We ran HSE12 on the UCu2Ge2 (100) surface [I4/mmm, No. 139] (4.0 Å film) and found that its work function is 4.45 eV.
When the (101) surface of TaRu5Si4 [P4/mmm] (8.6 Å film) is calculated with DFT-r2SCAN, the work function is 4.63 eV.
When the Y2Sc4Sn3O2 (101) surface [I4/mmm, No. 139] (12.8 Å film) is calculated with DFT-HSE06, the work function is 2.93 eV.
When the Ti4Nb4Rh (100) surface [I4/mmm, No. 139] (9.6 Å film) is calculated with DFT-HSE06, the work function is 3.31 eV.